Computed values

DFT-HSE06 run on Mo on Hf's site in free-standing monolayer 1T-HfSe2 (remark: a carrier spreads over the cell; such sites, shapes and spins missed their lab check) finished: Mo–Se bond length to the nearest neighbor (q = 0) = 2.65 angstrom, atomic charge of Mo by Bader partitioning, total charge 0 = 1.20 e